Simulation summary

According to RPBE//rev-vdW-DF2, the reaction cyclo[C(C(C)(CH3))CHCC(CH2)CHCH]* + O* → cyclo[C(C(C)(CH3))CCC(CH2)CHCH]* + OH* on Ru(0001) (remark: the barrier may be too low, as DFT didn't follow the whole path) has a transition-state energy relative to the separately adsorbed reactants of 1.81 eV.
At the optB88-vdW//rev-vdW-DF2 level, the elementary step MoO₂Br₂* + Al* → MoO₂Br* + AlBr* on Mo(321) (remark: the same calculation in rev-vdW-DF2 missed its lab check; the barrier may be too low, as DFT didn't follow the whole path) shows a transition-state energy relative to the separately adsorbed reactants of 0.68 eV.